Simulation summary

formula  case  method  remark  log k (base 10, k in s⁻¹) for the surface reaction from the adsorbed state at 250 °C
amorphous SiO2 with 4.1 OH per nm²  reaction O-[C2H6ClSi]* + Hf(NMe2)4 → O-Hf(NMe2)3* + [C2H6ClSi]NMe2 (Hf(NMe2)4 = tetrakis(dimethylamido)hafnium) at a full inhibitor layer of dichlorodimethylsilane (bound by SiMe2Cl2 + H* → SiC2H6Cl* + HCl; 2.8 per nm²), 1.45 nm² cell, gas at 10 Pa  transition-state theory on rev-vdW-DF2//r2SCAN+rVV10  not checked against measurements; an unconfirmed saddle; one patch of a glass that a learned potential made; the slab has a lower form; with estimated vibrations  -17.0